Computed values

Q: What does transition-state theory on optB88-vdW//r2SCAN+rVV10 (no better than guessing on published processes) give for the initial uptake of tricarbonyl(trimethylenemethane)ruthenium with no inhibitor on Si0.5Ge0.5(100)-(2×1) with one H on each dimer atom versus amorphous SiO2 with 4.1 OH per nm² (precursor at 10 Pa) (remark: r2SCAN+rVV10 missed its lab check on sticking probabilities; first steps on ideal surfaces, not a film's selectivity; one patch of a glass that a learned potential made; the reference surface relaxed to a lower form; the slab has a lower form; this approach missed its lab check on selectivity; uptake on H-terminated SiGe is rough)?
A: The log10 of the H/SiGe-to-SiO2 uptake rate ratio at 150 °C is -9.7.